Computed values

LaSbTe (P4/nmm) by r2SCAN+rVV10 -> lanthanum 5d density of states at the Fermi energy per eV per lanthanum atom 0.051, lanthanum 4f density of states at the Fermi energy per eV per lanthanum atom 0.035, antimony 5s density of states at the Fermi energy per eV per antimony atom 0.034, antimony 5p density of states at the Fermi energy per eV per antimony atom 0.27, tellurium 5s density of states at the Fermi energy per eV per tellurium atom 0.005, tellurium 5p density of states at the Fermi energy per eV per tellurium atom 0.26
Bi4Pd15Y (P4/mmm, #123) by DFT (r2SCAN) -> yttrium 4d density of states at the Fermi energy per eV per yttrium atom 0.25, palladium 4d density of states at the Fermi energy per eV per palladium atom 0.42, bismuth 6s density of states at the Fermi energy per eV per bismuth atom 0.047, bismuth 6p density of states at the Fermi energy per eV per bismuth atom 0.85
CaPdSn3 (I4mm) by DFT (r2SCAN) -> calcium 3d density of states at the Fermi energy per eV per calcium atom 0.18, palladium 4d density of states at the Fermi energy per eV per palladium atom 0.14, tin 5s density of states at the Fermi energy per eV per tin atom 0.045, tin 5p density of states at the Fermi energy per eV per tin atom 0.30
Al3WZr2 (R-3m, #166) by DFT (r2SCAN) -> zirconium 4d density of states at the Fermi energy per eV per zirconium atom 1.23, tungsten 5d density of states at the Fermi energy per eV per tungsten atom 0.76, aluminum 3p density of states at the Fermi energy per eV per aluminum atom 0.17
PtCu2 (I41/amd) by DFT (r2SCAN) -> platinum 5d density of states at the Fermi energy per eV per platinum atom 0.73, copper 3d density of states at the Fermi energy per eV per copper atom 0.22
RhTiGe (P-62m, #189) by DFT (r2SCAN) -> titanium 3d density of states at the Fermi energy per eV per titanium atom 1.36, rhodium 4d density of states at the Fermi energy per eV per rhodium atom 0.79, germanium 4s density of states at the Fermi energy per eV per germanium atom 0.034, germanium 4p density of states at the Fermi energy per eV per germanium atom 0.20
AlCu (I4_1/amd, #141) by DFT (r2SCAN) -> copper 3d density of states at the Fermi energy per eV per copper atom 0.12, aluminum 3p density of states at the Fermi energy per eV per aluminum atom 0.25
TiCuKTeSe2 (Cmcm, #63) by r2SCAN+rVV10 -> copper 3d density of states at the Fermi energy per eV per copper atom 0.064, titanium 3d density of states at the Fermi energy per eV per titanium atom 0.36, tellurium 5s density of states at the Fermi energy per eV per tellurium atom 0.001, tellurium 5p density of states at the Fermi energy per eV per tellurium atom 0.15, selenium 4p density of states at the Fermi energy per eV per selenium atom 0.073